## Au6CuIn2 in P42/mnm, (1 0 0) surface, slab thickness = 8.8 Å
PBEsol results
work function Φ: 4.52 eV

## TiNiAl2 in Cmcm, (0 0 1) surface, slab thickness = 12.5 Å
PBEsol results
work function Φ: 4.07 eV

## fluorite-type PtSn2 in Fm-3m, (311) surface, 5.8 Å film
r²SCAN+rVV10 results
remark: doubtful
work function Φ: 4.57 eV

## OsAl2 in I4/mmm, (101) surface, 8.9 Å film
r2SCAN results
work function Φ: 4.46 eV

## Co2Zn2Ga in P4/mbm, (100) surface, 8.8 Å film
AM05 results
work function Φ: 3.89 eV

## Ta2CrS6 in C2/m, sheet, 2 layers
HSEsol results
remark: doubtful: this k-mesh is coarse for a metal
work function Φ: 5.36 eV

## AgCuO2 in P21/c, (0 1 0) surface, slab thickness = 8.2 Å
PBEsol results
work function Φ: 5.80 eV

## Sc3Ir2In3, slab model of the (10-10) surface, about 13 Å thick, orientation given in the ordered crystal's axes, with magnesium in place of the outermost scandium
HSE06 results
remark: doubtful: this k-mesh is coarse for a metal
work function Φ: 3.83 eV